First-principles data

compound & symmetry & system & functional & remark & result \\
\hline
monoclinic LuScTl$_2$Se$_4$ & P2/m & - & r2SCAN & - & cell volume per atom 27 Å^3/atom \\
tetragonal CaIn$_2$Sb & P4/mmm & pressure: 3 GPa & r2SCAN & doubtful & average Fermi velocity 8.283 10⁵ m/s \\